RbLiMgSe2 [C2/m] was studied in r²SCAN+rVV10, where its NN Li–Se separation equals 2.53 Å, its NN Mg–Se separation equals 2.56 Å and its NN Rb–Se separation equals 3.46 Å. C3H7N2O4PS [P21/c] was studied in r²SCAN+rVV10, where its mean C Bader volume equals 10.0 Å^3, its mean H Bader volume equals 3.0 Å^3, its mean P Bader volume equals 2.9 Å^3, its mean O Bader volume equals 17.6 Å^3, its mean N Bader volume equals 15.7 Å^3 and its mean S Bader volume equals 24.5 Å^3.